When a rearranged form of fluorinated hexagonal La2O3(0001), with F, after adsorbing 0.8 HF per nm² (1.20 nm² cell) is calculated with r2SCAN+rVV10 (remark: a rebuilt layer, which a real surface needn't reach; from a provisional projection), the average ICOHP per intact O–La backbond prior to modification, for raised surface O coordinated to 1 added H is -4.11 eV and the average ICOHP of the intact O–La back bonds after modification for a lifted surface O atom bonded to 1 added H is -2.46 eV.